compound & case & method & remark & result \\
\hline
isolated neutral He–Ti atom pair & lowest-energy electronic solution found & scalar-relativistic r2SCAN & - & HOMO energy at 1.2 Å -2.65 eV; HOMO energy at 1.3 Å -2.74 eV; HOMO energy at 1.4 Å -2.81 eV; HOMO energy at 1.5 Å -2.85 eV; HOMO energy at 1.6 Å -2.87 eV; HOMO energy at 1.8 Å -2.88 eV \\
gas-phase ligand exchange Pt(MeCp)(CH3)3 + AlH(CH3)2 → PtH(MeCp)(CH3)2 + Al(CH3)3 & - & ωB97M-V//ωB97X-D3(BJ) & - & transmission coefficient κ (Eckart tunneling, highest TS, 100 °C) 1; transmission coefficient κ (Eckart tunneling, highest TS, 200 °C) 1; transmission coefficient κ (Eckart tunneling, highest TS, 300 °C) 1; transmission coefficient κ (Eckart tunneling, highest TS, 400 °C) 1 \\
gaseous SeH(SH)⁺ & doublet, cation of: hydrido(sulfanyl)selenium & ωB97X-D3(BJ) & - & harmonic normal-mode frequency no. 1 of 6 counted from the lowest 477 cm-1; harmonic normal-mode frequency no. 2 of 6 counted from the lowest 510 cm-1; harmonic normal-mode frequency no. 3 of 6 counted from the lowest 733 cm-1; harmonic normal-mode frequency no. 4 of 6 counted from the lowest 990 cm-1; harmonic normal-mode frequency no. 5 of 6 counted from the lowest 2448 cm-1; harmonic normal-mode frequency no. 6 of 6 counted from the lowest 2698 cm-1 \\
H-covered Si(001)-2×1 & reaction SiH4(g) + H* → SiH3* + H2(g) (exchange with a surface group; the two bonds swap partners) at a surface Ge atom next to Si, 2.36 nm² cell & transition-state theory on HSE06-D3(BJ)//r2SCAN+rVV10 & not checked against measurements & log10(rate/s⁻¹) per free site from the gas at 1 Torr, 400 °C -12.0; log10(rate/s⁻¹) per free site from the gas at 1 Torr, 600 °C -8.3; log10(rate/s⁻¹) per free site from the gas at 1 Torr, 800 °C -6.0; log10(rate/s⁻¹) per free site from the gas at 1 Torr, 1000 °C -4.4; log10 of the rate constant in s⁻¹ from the adsorbed state at 400 °C -5.0; log10 of the rate constant in s⁻¹ from the adsorbed state at 600 °C -1.1 \\